Calculated properties

| Crystal | System | Theory | Remark | Result |
|---|---|---|---|---|
| reaction Ti(N(CH3)2)3(Cp)* + H* → Ti(N(CH3)2)2(Cp)* + HN(CH3)2* on Si-terminated C54-TiSi2(111) | - | harmonic transition-state theory on optB88-vdW//rev-vdW-DF2 | the same calculation in rev-vdW-DF2 missed its lab check on barriers; the saddle is only one stage's, and another may be higher; DFT didn't follow the whole path | log10 of the forward rate constant in site⁻¹ s⁻¹ at 200 °C and unit coverages 5.5; log10 of the forward rate constant in site⁻¹ s⁻¹ at 300 °C and unit coverages 7.0; log10 of the forward rate constant in site⁻¹ s⁻¹ at 400 °C and unit coverages 8.1; log10 of the reverse rate coefficient in s⁻¹ per surface site at 300 °C, for unit coverages of the reacting species 3.4 |
| (0001) surface of β-Si3N4 with 6.0 OH and 6.0 NH groups per square nanometre | reaction O-H* + HfCp2Me2 → O-Hf(C5H5)Me2* + CpH (HfCp2Me2 = bis(cyclopentadienyl)dimethylhafnium), surface cell area 1.50 nm² | r²SCAN+rVV10 | the slab has a lower form | d(Hf–O) of the new bond in the product 1.97 Å |
| H/Si(001)-(2×1) | band of the Ge-H stretch of GeH2 bonded to two Si (the higher in wavenumber of 2 such; one mode per cell) at the reacting site before the step H* + H* → H2(g) (with one atom from each of two neighbouring top atoms that aren't dimerised (SiH-H and GeH-H); each site atom also has an outer H), 2.4 nm² surface cell | r²SCAN+rVV10 | not checked against measurements; this method's intensities are noisy on Si and Ge, and weak ones by twofold or more | per-cell infrared absorption intensity for light polarized normal to the surface 9.4 km/mol |
| amorphous Ga2O3 | Ga atom (bonded to 4 O and 1 H; to 6 O without the defect; 1.90 Å from the defect) at an O vacancy holding one H (charge -1; as H on metal; the missing O was bonded to 4 Ga; nearest metals Ga at 1.2 Å, Ga at 1.5 Å, Ga at 3.2 Å, Ga at 3.4 Å and Ga at 3.4 Å) | LAK on r²SCAN geometries | such values missed their lab check; a learned potential made the glass; metals trap two of the electrons, and in HSE06 such forms are almost never as stable as charge +1; the sign means little, as η is near 1 | nuclear quadrupole coupling constant C_Q of ⁷¹Ga -19.0 MHz |
| amorphous Ga-Zn-O with Ga:Zn = 1:5 | O atom (bonded to 1 Ga and 2 Zn; 2.98 Å from the defect) at interstitial H (charge +1; as a hydroxyl; nearest metals Zn at 2.3 Å, Zn at 2.4 Å, Zn at 2.5 Å, Zn at 2.7 Å and Zn at 3.0 Å) | HSE06 on r²SCAN geometries | such values missed their lab check; a learned potential made the glass | nuclear quadrupole coupling constant C_Q of ¹⁷O 3.67 MHz |
| production of SiH3⁻ plus SeCl by dissociative attachment of a free electron to vapor-phase Se(SiH3)Cl | - | r²SCAN-D4//ωB97X-D3(BJ) | not checked against measurements | thermodynamic threshold (T = 0 K) 1.58 eV |
| the reaction Mo(NH)(OH)* + H* → Mo(NH)* + H2O* on Mo/N-terminated β-Mo2N(001) | - | harmonic transition-state theory on rev-vdW-DF2 | this method missed its lab check on barriers; the program warned about an electronic state; probably too high; only an estimate, as no saddle converged | log10 of the reverse rate coefficient in s⁻¹ per surface site at 300 °C, for unit coverages of the reacting species 7.8 |
| bare RuO2(110) surface | aniline adsorbed, surface cell area 1.18 nm² | RPBE//r²SCAN+rVV10 | not checked against measurements; its electronic state is in doubt; r2SCAN+rVV10's magnetism here may be an artefact | molecular adsorption energy (negative if bound) -0.61 eV |
| Si in place of Zr at the 180° domain wall on (010) in polar orthorhombic (Pca21) ZrO2 | with the tetragonal pattern kept and the polar layers in register, charge 0, defect at (0, 0, 0) of the non-polar parent's cell, one defect per 54 Å² of wall | r²SCAN+rVV10 | - | shortest Si bond length at the most stable site at the domain wall 1.67 Å; net Bader charge of Si at its preferred position at the wall 3.30 e; shortest bond length of Si in the energetically favored domain 1.67 Å; q_Bader(Si) in the preferred domain 3.30 e |
| gaseous Ru(CO)4(NH3) | - | PBE0-D3(BJ) | - | molecular dipole moment 5.40 D; HOMO energy, E_HOMO -6.28 eV; calculated HOMO–LUMO gap 4.47 eV; E_ZPE 190.1 kJ mol⁻¹; standard molar entropy S°_m(298 K) 450 J/(mol K); harmonic vibrational frequency of the most intense IR band 2054 cm-1 |
| methylated amorphous SiO2 with 2.8 Si-CH3/nm² and 1.4 OH/nm² (model of SiOCH) | reaction Ru(dmbd)(CO)3 → Ru(dmbd)(CO)2* + CO (Ru(dmbd)(CO)3 = tricarbonyl(2,3-dimethylbutadiene)ruthenium) at a full inhibitor layer of bis(dimethylamino)dimethylsilane (bound by SiMe2(NMe2)2 + H* → SiC4H12N* + C2H7N; 0.7 per nm²), surface cell area 1.45 nm² | rev-vdW-DF2//r²SCAN+rVV10 | not checked against measurements; from a constrained structure, not a true saddle; one patch of a glass that a learned potential made; the constraint may raise the top; the slab may have a lower form; the true top may be higher | transition-state energy referenced to the reactants at infinite separation 2.41 eV; activation barrier relative to the adsorbed state 2.95 eV; shift of the transition-state energy by the inhibitor, inhibited less uninhibited surface, each at its best site 1.43 eV |
| Ru(cyclo[CH2CHCHCHCHCH])(CO)3* on the Ru(0001) surface | - | RPBE//rev-vdW-DF2 | the same calculation in rev-vdW-DF2 missed its lab check; some starts fell apart, so it may be short-lived | formation energy ΔE_f with respect to solid ruthenium and gaseous CH4, H2O and H2 12.34 eV |